Computed values

Calculations on ReTeSeCl4 (I-4) with HSE06+D3 yield a net magnetic moment μ of 0.00 μB per atom.
Calculations on Li₂PbCdTe₄ (Pmn2₁) with r²SCAN+rVV10 yield a net magnetic moment μ of 0.00 μB per atom.
Calculations on Pd₁₇Se₂ (Amm2) with r2SCAN meta-GGA (remark: the magnetic order is undecided) yield a net magnetic moment μ of 0.24 μB per atom.
With r²SCAN+rVV10, we obtain for Mn₂ZrTe₄ (P2₁/m) a net magnetic moment μ of 0.00 μB per atom.
With DFT (PBEsol), we obtain for TaNbBC (Cmcm) a net magnetic moment μ of 0.00 μB per atom.
Calculations on Sc2Se3 (R-3m) with r²SCAN+D4 yield a net magnetic moment μ of 0.00 μB per atom.
With r²SCAN+rVV10, we obtain for AcNbO₄ (Pnma) a net magnetic moment μ of 0.00 μB per atom.
With r2SCAN meta-GGA, we obtain for CdZnSeS (P222₁) a net magnetic moment μ of 0.00 μB per atom.
Calculations on ZnAu₃O₄ (R3̄m) with r²SCAN+rVV10 yield a net magnetic moment μ of 0.00 μB per atom.
With r²SCAN+rVV10, we obtain for Sc₂Te₃ (P6₃/mcm) a net magnetic moment μ of 0.00 μB per atom.
With r2SCAN meta-GGA, we obtain for BaSc₂Zr₃C₅ (C2/m) a net magnetic moment μ of 0.00 μB per atom.
With HSE06 hybrid DFT, we obtain for Zr2NbO2N3 (Cmcm) a net magnetic moment μ of 0.00 μB per atom.